Simulation summary

Calculations on an Ag dopant on a Pd site (Ag(Pd)) (site 2 of 3) in Ba2Pd4As3Bi in C222 (1-in-12 replacement) with HSE06 yield an energy of substitution of 0.74 eV.

Calculations on a Cu dopant on a Co site (Cu(Co)) in CrIrCo2 in Cmcm (1-in-16 replacement) with PBEsol yield an a of 5.101 Å, a length of lattice vector b of 8.790 Å, a c of 4.028 Å, an avg. dopant–NN distance (12 neighbors) of 2.533 Å and a volume change per atom of 0.484 %.

With PBEsol, we obtain for Ru2ZnAl3(101) surface in P4/mmm (11.7 Å slab) a surface energy per unit area of 2.50 J/m².

With HSE06, we obtain for a neutral Hg interstitial in AgHgF6 in P-1 (32-atom cell) (remark: doubtful: the average over energy may be far from the value at the Fermi level itself, and can even change the other way) a density of states within about 0.4 eV of the Fermi energy of 0.160 states/eV per atom.

Calculations on a two-dimensional structure of germanium monoxide with WC yield an electron affinity of 3.00 eV.

With MACE-MPA-0 (machine-learned potential), we obtain for a Zr dopant on a Hf site (Zr(Hf)) in HfTi5N5 in C2/m (1-in-4 replacement) an energy of substitution of 0.50 eV.

With r2SCAN, we obtain for LaIrGe in P63/mmc an a of 4.256 Å and a c of 8.613 Å.

Calculations on Cr2FeAl(110) surface in F-43m (4.0 Å slab) with SevenNet-0 (machine-learned potential) yield a surface energy per unit area of 2.32 J/m².

Calculations on Ni3Au2CuSn6 in P-31m with SevenNet-l3i5 (machine-learned potential) yield a bulk elastic modulus of 90 GPa.

With r2SCAN, we obtain for a P dopant on a N site (P(N)) (site 1 of 3) in Mg2TiSiN4 in Pmn21 (1-in-16 replacement) an energy of substitution of 3.45 eV.

Calculations on the (11-20) surface of Sc2PAs in P63/mmc (3.8 Å film) with PBEsol yield a surface energy per unit area of 1.20 J/m².

Calculations on MoSi3C4 in Fmm2 with GAM yield a density of states within about 0.4 eV of the Fermi energy of 0.140 states/eV per atom, a spin polarization near the Fermi level of 82.54 % and a maximum local spin moment of 1.640 μB.